{"compound": "InMoIr2", "space_group": "No. 123", "method": "DFT (r2SCAN)", "density of states at the Fermi level [per eV per atom]": 0.47}
{"compound": "SnAu6CuBa2", "space_group": "No. 12", "method": "DFT (r2SCAN)", "density of states at the Fermi level [per eV per atom]": 0.34}
{"compound": "Al2Cu7Ca3", "space_group": "No. 166", "method": "DFT (r2SCAN)", "density of states at the Fermi level [per eV per atom]": 0.38}
{"compound": "ordered Ta1.5Nb0.5Os", "space_group": "No. 65", "method": "DFT (r2SCAN)", "density of states at the Fermi level [per eV per atom]": 0.29}